Simulation summary

Formula, Space group, System, Functional, Result
NiAs-type platinum monobismuthide(11-20) slab, P6₃/mmc, sites: 2, the study of adsorption in the RPA (on RPBE's orbitals and structures), ΔE_RPA (top − best non-top site) for H adsorption 0.39 eV; RPA energy of atop CO relative to its most stable non-atop site 0.06 eV
ThCr2Si2-type Pd₂Sb₂Sr(112) slab, -, sites: 2, the study of adsorption in the RPA (on RPBE's orbitals and structures), ΔE_RPA (top − best non-top site) for H adsorption 0.10 eV
intermetallic Sc₂RuPd(001) slab, Pmma, sites: 2, the study of adsorption in the RPA (on RPBE's orbitals and structures), ΔE_RPA (top − best non-top site) for H adsorption 0.42 eV; RPA energy of atop CO relative to its most stable non-atop site 0.11 eV
NiPt2Si6, Immm, "(010) surface, sites: 2", the study of adsorption in the RPA (on RPBE's orbitals and structures), ΔE_RPA (top − best non-top site) for H adsorption 0.07 eV; RPA energy of atop CO relative to its most stable non-atop site -0.31 eV